We ran DFT-HSE06 on a vacancy of Si next to interstitial H in alpha-quartz SiO2 in P3221 (charge 0, spin 1/2, about C1 symmetry, nucleus: O with 1 O at 1.33 Å and 1 Si at 1.71 Å, part of the defect, 1.33 Å from the atom with the most spin) and found that its smallest-magnitude principal value of the ¹⁷O hyperfine tensor is 21.6 MHz, its oxygen-17 hyperfine interaction tensor eigenvalue with the middle absolute value is 25.8 MHz, its largest-magnitude principal value of the ¹⁷O hyperfine tensor is -124 MHz and its core-polarisation term of the isotropic ¹⁷O HFCC is 38.0 MHz. When an O atom (bonded to 2 In and 1 Zn; 3.31 Å from the defect) at an O vacancy (charge 0; the missing O was bonded to 1 Ga and 2 Zn; nearest metals Ga at 1.4 Å, Zn at 1.6 Å, Zn at 2.4 Å, Zn at 3.2 Å and In at 3.5 Å) in low-density a-InGaZnO4 model with ρ = 5.24 g·cm⁻³ is calculated with DFT-r2SCAN (remark: such values missed their lab check; a learned potential made the glass), the ¹⁷O C_Q is 5.58 MHz and the ηQ is 0.56.